{"formula": "amorphous In-Zn oxide (In:Zn = 2:1)", "case": "In atom (bonded to 6 O at 2.06 to 2.51 Å), defect-free, quenched sample 1", "xc": "r2SCAN", "remark": "such values missed their lab check, which had only other elements; a learned potential made the glass; the sign means little, as η is near 1", "¹¹⁵In NMR quadrupolar coupling parameter C_Q [MHz]": 193, "electric-field-gradient (EFG) asymmetry η": 0.90}
{"formula": "substitutional F at the O site in a-InGaZnO with In:Ga:Zn = 4:1:1", "case": "at an O site originally bonded to In at 2.08 Å, In at 2.12 Å, In at 2.13 Å, Fermi level at the conduction band minimum, against ½F2 and ½O2", "xc": "HSE06", "remark": "a learned potential made the glass; not checked against measurements; one site in one model; the ion has left its site, so it's more like an interstitial near a neutral vacancy; includes a lasting rearrangement of the glass", "formation energy of the defect in the -1 charge state [eV]": 0.10}
{"formula": "Mg-Hf co-doped wurtzite Al₀.₇₅Sc₀.₂₅N with 2.08% Mg and 2.08% Hf on the cation sites", "case": "stress-free, one quasi-random Al34Sc12HfMgN48 cell", "xc": "r2SCAN+rVV10", "remark": "this method missed its lab check", "square of the thickness-mode electromechanical coupling factor kt [%]": 16.4}
{"formula": "atomic Ni adsorbed on Al/Ni-terminated NiAl(110)", "xc": "r2SCAN+rVV10//rev-vdW-DF2", "remark": "the same calculation in rev-vdW-DF2 missed its lab check", "ΔE_form vs. Ni(s) [eV]": 1.20}
{"formula": "silicon-I", "case": "interstitial chlorine (Clᵢ), charge +1, C2 symmetry, atom: the defect's Cl, with 2 Si as neighbours", "xc": "r2SCAN", "remark": "further local modes may be missing", "on-site force constant along the stiffest axis (all other atoms fixed) [eV/Å²]": 21.5, "middle eigenvalue of the on-site force-constant matrix with all other atoms held fixed [eV/Å²]": 6.77, "self-force constant along the softest principal axis with the rest of the lattice frozen [eV/Å²]": 0.89}
{"formula": "clean Pt(111)", "case": "reaction Hf(MeCp)2Me2 → Hf(MeCp)Me2* + MeCp* (Hf(MeCp)2Me2 = dimethylbis(methylcyclopentadienyl)hafnium), 1.07 nm² cell", "xc": "optB88-vdW//r2SCAN+rVV10", "remark": "r2SCAN+rVV10 missed its lab check on barriers; a higher saddle may lie on the way; a lower, reacted state exists; crowded by its periodic images; its electronic state is in doubt; the saddle may be that of another motion", "reaction barrier from the adsorbed state [eV]": 0.12}
{"formula": "reaction cyclo[CCCHCHCH]* → CCHCHCHC* on Al-terminated γ-TiAl(110)", "xc": "RPBE//rev-vdW-DF2", "remark": "not checked against measurements", "surface reaction energy ΔE, each adsorbate in its own cell [eV]": -0.40}
{"formula": "non-crystalline Al₂O₃ with 7.2 surface OH groups per square nanometer", "case": "full inhibitor layer of FC6H4NH2 (bound by FC6H4NH2 + OH* → C6H5NF* + H2O), 1.11 nm² cell, 3.6 molecules per nm²", "xc": "r2SCAN+rVV10", "remark": "one patch of a glass that a learned potential made; some protons have moved; the full layer is unfavourable at 200 °C and 100 Pa; the slab has a lower form", "⟨d(N–Al)⟩ for bonds to the surface [Å]": 1.95, "mean net Bader charge of the largest adsorbed fragment per molecule [e]": -0.63, "change in the cell's dipole moment from the uninhibited surface (positive if its positive end points outward) [e Å]": -0.40}
{"formula": "gas-phase reaction Ir(MeCp)(C2H4)2 → Ir(MeCp)(C2H4) + C2H4", "xc": "r2SCAN-D4//PBE0-D3(BJ)", "remark": "not checked against measurements", "reaction enthalpy for bond cleavage at 298 K [kJ mol⁻¹]": 203.8}
{"formula": "the gas-phase dissociative electron attachment e⁻ + CH2FCF3 → CF3⁻ + CH2F", "case": "parent molecule: 1,1,1,2-tetrafluoroethane", "xc": "B2GP-PLYP-D3(BJ)//ωB97X-D3(BJ)", "remark": "not checked against measurements", "0 K thermochemical threshold energy [eV]": 2.38}
{"formula": "the gas-phase dissociative electron attachment e⁻ + CoI → Co⁻ + I", "xc": "B2GP-PLYP-D3(BJ)//ωB97X-D3(BJ)", "remark": "not checked against measurements; includes a large, rough spin-orbit shift", "0 K thermochemical threshold energy [eV]": 1.97}
{"formula": "Ca-Si co-doped wurtzite GaN with 16.7% Ca and 16.7% Si on the cation sites", "case": "(0001) film at -2% biaxial strain, one quasi-random Ga32Ca8Si8N48 cell, single domain", "xc": "r2SCAN+rVV10", "remark": "not checked against measurements; functionals disagree widely", "piezoelectric constant e33 [C/m²]": 0.38}
{"formula": "hydroxylated (001)-oriented monoclinic HfO₂ surface with 7.6 × 10¹⁴ bridging OH/cm²", "case": "band of the O-H stretch of OH bonded to two Hf (4 modes per cell) at the reacting site before the step O-H* + HfCl4 → O-HfCl3* + HCl, 1.1 nm² cell", "xc": "rev-vdW-DF2", "remark": "such values missed their lab check in r2SCAN+rVV10", "intensity-weighted band center in the harmonic approximation [1/cm]": 3699}
{"formula": "gas-phase dissociative electron attachment e⁻ + AlMe(nBu) → Al(nBu) + CH3⁻", "xc": "CCSD(T)//ωB97X-D3(BJ)", "remark": "not checked against measurements", "0 K thermochemical threshold energy [eV]": 1.82}
{"formula": "wurtzite GaN(0001) capacitor with Zr-terminated ZrB₂(0001) electrodes under short-circuit boundary conditions", "case": "8 cation planes thick, AlB2-type ZrB2 strained to fit the film, abrupt single-domain model, planes counted from the interface that the polarization points away from", "xc": "r2SCAN+rVV10", "remark": "not checked against measurements", "out-of-plane polar cation–anion displacement in cation layer 1 [Å]": 0.76, "out-of-plane polar cation–anion displacement in cation layer 2 [Å]": 0.67, "out-of-plane polar cation–anion displacement in cation layer 3 [Å]": 0.66, "out-of-plane polar cation–anion displacement in cation layer 4 [Å]": 0.66, "out-of-plane polar cation–anion displacement in cation layer 5 [Å]": 0.66, "out-of-plane polar cation–anion displacement in cation layer 6 [Å]": 0.66}
{"formula": "reaction SiH4* → SiH3* + H* on Si-terminated tetragonal MoSi2(112) precovered with 4.0 N(CH3)2 per nm²", "case": "1.24 nm² cell", "xc": "optB88-vdW//rev-vdW-DF2", "remark": "the same calculation in rev-vdW-DF2 missed its lab check on clean surfaces' barriers; the saddle has no imaginary mode on a rigid slab", "barrier height from the adsorbed reactant to the transition state [eV]": 1.03, "transition-state energy relative to the gas-phase reactant [eV]": 0.71, "transition-state energy relative to that on the clean surface, both referenced to the gas phase [eV]": 0.43}
{"formula": "amorphous In-Ga-Zn-O (In:Ga:Zn = 5:1:3)", "case": "In atom (bonded to 6 O at 2.11 to 2.32 Å), defect-free, quenched sample 3", "xc": "HSE06 on r2SCAN geometries", "remark": "such values missed their lab check, which had only other elements; a learned potential made the glass", "¹¹⁵In NMR quadrupolar coupling parameter C_Q [MHz]": -177}
{"formula": "melt-quenched amorphous InGaZnO₄ (quench rate 3 K/ps)", "case": "O atom (neighbours Ga at 1.82 Å (which has 4 O), Zn at 1.97 Å (3 O), Zn at 2.02 Å (5 O); 2.73 Å from the defect) at an O vacancy holding one H (charge +1; as H on metal; the missing O was bonded to 1 In, 1 Ga and 1 Zn; nearest metals In at 1.7 Å, Ga at 2.1 Å, Zn at 2.2 Å, Zn at 2.8 Å and Ga at 3.0 Å)", "xc": "LAK on r2SCAN geometries", "remark": "such values missed their lab check; a learned potential made the glass", "¹⁷O quadrupolar coupling constant C_Q [MHz]": 3.18, "electric-field-gradient (EFG) asymmetry η": 0.14}
{"formula": "SiI₂CH₃* → SiICH₃* + I* on the Si-terminated TaSi₂(101̄2) surface", "xc": "r2SCAN+rVV10//rev-vdW-DF2", "remark": "not checked against measurements; the surface itself rearranges", "surface reaction energy ΔE, each adsorbate in its own cell [eV]": -0.47}
{"formula": "zincblende silicon carbide", "case": "potassium at the carbon position (KC)", "xc": "r2SCAN", "Q_Bader(K), q = +4 [e]": 0.71, "Q_Bader(K), q = +3 [e]": 0.71, "Q_Bader(K), q = +2 [e]": 0.71, "Q_Bader(K), q = 0 [e]": 0.71}
{"formula": "ruthenium (Ru)", "sg": "P6₃/mmc, #194", "case": "Si replacing Ru at the coherent twin interface with (101̄1) twin plane", "xc": "r2SCAN", "remark": "not checked against measurements", "E_seg at the tighter in-plane site of the fault, negative for binding [eV]": -0.792}
{"formula": "RhAl", "sg": "Pm-3m", "case": "cleavage on the (110) plane, cut between atomic planes 2.10 Å apart, with Rh and Al outermost on both sides", "xc": "r2SCAN", "cleavage stress σ at an opening of 0.15 Å (unrelaxed) [GPa]": 17.9, "cleavage stress σ at an opening of 0.3 Å (unrelaxed) [GPa]": 27.2, "cleavage stress σ at an opening of 0.45 Å (unrelaxed) [GPa]": 30.6, "cleavage stress σ at an opening of 0.5 Å (unrelaxed) [GPa]": 30.8, "cleavage stress σ at an opening of 0.6 Å (unrelaxed) [GPa]": 30.2, "cleavage stress σ at an opening of 0.8 Å (unrelaxed) [GPa]": 26.7}
{"formula": "F in place of one Ni atom 3.3 Å below the Ni/Si-terminated NiSi(010) surface", "case": "axes b < a < c, F relaxes off the site", "xc": "r2SCAN+rVV10 on rescaled rev-vdW-DF2 geometries", "remark": "the same calculation in rev-vdW-DF2 missed its lab check on pure metals", "E_sub (F from HF(g) − ½ H₂(g), Ni to FM bulk Ni) [eV]": 3.25, "energy of the impurity at this site relative to the same kind of site 5.0 Å deep (negative means more stable here) [eV]": -0.16}
{"formula": "Hf(N(CH₃)₂)(NH)* → Hf(NH)* + N(CH₃)₂* on HfN(100) (mixed Hf/N termination)", "xc": "rev-vdW-DF2", "remark": "the program warned about an electronic state", "Hf-N separation at the saddle point for the dissociating bond [Å]": 3.31, "TS imaginary mode frequency with a frozen slab (absolute value) [1/cm]": 64, "Bader charge on the adsorbate in the transition state (net) [e]": -0.82, "ZPE correction to the forward barrier [eV]": -0.05}